DFT results

When a neutral Pt self-interstitial in CuPt4Se8 in R-3m, no. 166 (26-atom cell, μi = μi(pure element)) is calculated with r²SCAN, the formation energy is 0.7 eV. We ran HSE on the (110) surface of Y3ScAl4 in P4/mmm (4.9 Å film) and found that its computed band gap is 0.0 eV. We ran PET-MAD-S 1.6 (machine-learned potential) on Ru2TiGe in Fm-3m, no. 225 and found that its volume is 14 Å³ per atom. When a neutral missing C atom (next to 2 C) in GeSi8C3 in Pmm2, no. 25 (48-atom cell, μi = μi(pure element)) is calculated with HSE (remark: doubtful: it includes the strain energy of another functional's geometry), the formation energy is 2.0 eV. We ran DFT-LDA on alpha-Ga2O3 (0001) in R-3c, no. 167 (thickness t = 9.0 Å) and found that its surface energy is 1.4 J/m². We ran r²SCAN on Pb3ZnCa5 in P63/mcm, no. 193 and found that its volume is 30 Å³ per atom. We ran HSE on Al4GaIn3P8 in P3m1, no. 156 and found that its computed widest gap near the Fermi level is 1.667 eV and its computed gap between filled and empty levels is 1.667 eV. When S substituting for Se in Hg3MgSe2Te2 in Cmm2, no. 35 (site fraction 1/8) is calculated with HSE (remark: doubtful: it includes the strain energy of another functional's geometry), the substitution energy is 0.1 eV. When Sn2Ge2TeSe3 in Cm, no. 8 is calculated with SG4, the volume is 25 Å³ per atom. We ran rev-vdW-DF2 on Se substituting for As in Ag4BaAs2 in P42/mnm, no. 136 (site fraction 1/8) and found that its density of states within about 0.4 eV of the Fermi level is 0.246 states/eV per atom. We ran r²SCAN+rVV10 on AlCoRuTi (110) in F-43m, no. 216 (thickness t = 8.3 Å) and found that its surface energy is 3.0 J/m². When NiRhSi4 in R-3m, no. 166 is calculated with r²SCAN, the density of states within about 0.2 eV of the Fermi level is 0.170 states/eV per atom.